First-principles data

| formula | space group | case | functional | remark | result |
|---|---|---|---|---|---|
| baddeleyite-type HfO₂ | - | palladium on the hafnium site, total spin moment of 0 μB in the 0 charge state and 1 μB in the -1 charge state | HISS | from an extrapolated curve; such barriers missed their lab check, and real ones can be far lower | classical barrier to electron trapping by the defect in charge state 0, from configuration-coordinate curves 1.30 eV |
| β-Si₃N₄ | - | phosphorus on the silicon site, total spin moment of 0 μB in the -1 charge state and 1 μB in the -2 charge state | HISS | it has rearranged away from the named sites; one charge is never the lowest (negative U); from an extrapolated curve; such barriers missed their lab check, and real ones can be far lower | classical barrier to electron trapping by the defect in charge state -1, from configuration-coordinate curves 0.24 eV; Marcus activation energy for electron capture by the defect in charge state -1 0.21 eV; Marcus hole-capture barrier, q = -2 1.69 eV |
| wurtzite GaN | P63mc | Sn on Ga's site next to a vacancy of Ga, net spin 3 μB at charge +1 and 2 μB at charge 0 | r²SCAN | the spin is unsure; such barriers missed their lab check, and real ones can be far lower | Eb,p (classical, CC diagram, q = 0 before capture) 0.00 eV; Marcus hole-capture barrier, q = 0 0.00 eV |
| low quartz (SiO₂) | - | boron on the silicon site neighboring a vacant oxygen site, total spin moment of 1 μB in the 0 charge state and 0 μB in the -1 charge state | HISS | the pair isn't bound at some charges; one vibration describes it poorly; such barriers missed their lab check, and real ones can be far lower | classical barrier to electron trapping by the defect in charge state 0, from configuration-coordinate curves 0.38 eV; Marcus activation energy for electron capture by the defect in charge state 0 0.01 eV; Eb,p (classical, CC diagram, q = -1 before capture) 2.12 eV; Marcus hole-capture barrier, q = -1 1.17 eV |